DFT results

compound  space group  system  method  result
triclinic MnHf14ZrO32  P1, no. 1  -  r2SCAN  average volume per atom 11 Å^3/atom
orthorhombic Rh2CuSn2  Pmma, no. 51  -  r²SCAN+rVV10, from the Fermi surface  average plasma frequency 4.56 eV
monoclinic Lu7InW8O32  C2, no. 5  -  r²SCAN+U  G-modulus 72 GPa; E 189 GPa
monoclinic tetraphosphorus pentasulfide  P21/m, no. 11  (10-4) surface  r²SCAN+rVV10  γ_surf 0.2 J/m^2
BaCu2Ga2  I4/mmm  -  r2SCAN  total magnetic moment per atom 0.0 μB per atom
monoclinic Sc6SiSe5  C2/m, no. 12  (10-1) surface  r2SCAN  γ_surf 0.6 J/m^2
Co2TiGe  Fm-3m  double counting: fixed, kelvin: 600, wavelength: 633  r²SCAN+DMFT at 600 K with a fixed double counting  calculated paramagnetic-state gap in the dynamical mean-field theory calculation of optical properties 0.0 eV; DMFT reflectance at 633 nm 54 %; DMFT-calculated linear absorption coefficient for 633 nm light 58.8 per μm; DMFT optical conductivity integrated up to 0.5 eV, normalized to the band-structure value 79 %; DMFT-calculated solar-weighted absorptance of the optically smooth metal 46 %; light transmittance τ_v (metal film, thickness 10 nm, DMFT) 17 %
orthorhombic Mg2SiSe4  Pnma, no. 62  -  r²SCAN+rVV10  G-modulus 27 GPa; E 70 GPa